Computed values

Calculations on an O atom (bonded to 1 In, 1 Ga and 2 Zn at 1.80 to 2.16 Å) in amorphous InGaZnO4 (cooled at 3 K/ps) (defect-free, quenched sample 6) with r2SCAN meta-GGA (remark: such values missed their lab check; a learned potential made the glass) yield a ¹⁷O quadrupolar coupling constant C_Q of -2.28 MHz and a quadrupolar asymmetry parameter η$_Q$ of 0.73.
With LAK on r²SCAN geometries, we obtain for an O atom (bonded to 2 In and 1 Ga; 3.10 Å from the defect) at an O vacancy holding one H (charge +1; as H on metal; the missing O was bonded to 1 In and 2 Ga; nearest metals Ga at 1.7 Å, In at 2.0 Å, Ga at 2.6 Å, Ga at 3.3 Å and In at 3.4 Å) in amorphous indium-gallium oxide (1:2 In:Ga) (remark: such values missed their lab check; a learned potential made the glass) a ¹⁷O quadrupolar coupling constant C_Q of 4.89 MHz.
Calculations on an O atom (bonded to 1 In, 2 Ga and 1 Zn; 3.99 Å from the defect) at interstitial H (charge +1; as a hydroxyl; nearest metals In at 2.4 Å, In at 2.4 Å, Ga at 2.4 Å, Zn at 2.6 Å and Zn at 3.2 Å) in a-InGaZnO (In:Ga:Zn = 3:1:2) with LAK on r²SCAN geometries (remark: such values missed their lab check; a learned potential made the glass) yield a ¹⁷O quadrupolar coupling constant C_Q of -2.60 MHz.
Calculations on an O atom (bonded to 3 In and 1 Ga; 2.88 Å from the defect) at an O vacancy holding two H (charge +2; as one H on metal and a hydroxyl; the missing O was bonded to 2 In and 2 Ga; nearest metals Ga at 1.8 Å, In at 2.4 Å, Ga at 2.4 Å, In at 2.4 Å and Ga at 3.4 Å) in amorphous In-Ga oxide (In:Ga = 3:1) with LAK on r²SCAN geometries (remark: such values missed their lab check; a learned potential made the glass; the sign means little, as η is near 1) yield a ¹⁷O quadrupolar coupling constant C_Q of 1.97 MHz.
Calculations on an O atom (bonded to 1 In and 3 Zn; 3.44 Å from the defect) at an O vacancy (charge 0; the missing O was bonded to 4 Zn; nearest metals Zn at 1.6 Å, Zn at 1.8 Å, Zn at 1.9 Å, Zn at 2.1 Å and Zn at 3.5 Å) in amorphous indium-zinc oxide (1:3 In:Zn) with HSE06 on r²SCAN geometries (remark: such values missed their lab check; a learned potential made the glass) yield a ¹⁷O quadrupolar coupling constant C_Q of -2.38 MHz.
With r2SCAN meta-GGA, we obtain for an O atom (bonded to 2 In and 1 Ga; 2.72 Å from the defect) at an O vacancy holding two H (charge +2; as one H on metal and a hydroxyl; the missing O was bonded to 2 In and 2 Ga; nearest metals Ga at 1.8 Å, Ga at 1.9 Å, In at 2.7 Å, In at 3.2 Å and Ga at 3.5 Å) in amorphous indium-gallium oxide (2:1 In:Ga) (remark: such values missed their lab check; a learned potential made the glass; includes a lasting rearrangement of the glass) a ¹⁷O quadrupolar coupling constant C_Q of 5.29 MHz and a quadrupolar asymmetry parameter η$_Q$ of 0.47.
Calculations on an O atom (bonded to 2 Ga and 1 Zn at 1.85 to 1.96 Å) in amorphous gallium-zinc oxide (5:1 Ga:Zn) (non-defective cell, melt-quench realization 4) with r2SCAN meta-GGA (remark: such values missed their lab check; a learned potential made the glass) yield a ¹⁷O quadrupolar coupling constant C_Q of -4.08 MHz and a quadrupolar asymmetry parameter η$_Q$ of 0.70.
Calculations on an O atom (of a hydroxyl; neighbours Ga at 1.88 Å (which has 4 O), In at 2.21 Å (6 O); H at 1.000 Å; 1.0 Å from the defect) at interstitial H (charge +1; as a hydroxyl; nearest metals Ga at 2.3 Å, In at 2.6 Å, Ga at 2.8 Å, Ga at 2.8 Å and Ga at 2.9 Å) in a-InGaZnO (In:Ga:Zn = 1:2:1) with r2SCAN meta-GGA (remark: such values missed their lab check; a learned potential made the glass) yield a ¹⁷O quadrupolar coupling constant C_Q of 5.18 MHz and a quadrupolar asymmetry parameter η$_Q$ of 0.67.